At the DFT (PBEsol) level, the neutral In vacancy in tetragonal BaIn<sub>2</sub>Sb [P4mm, no. 99] (32-atom cell, from the pure elements) shows an E<sub>f</sub> of 0.6 eV.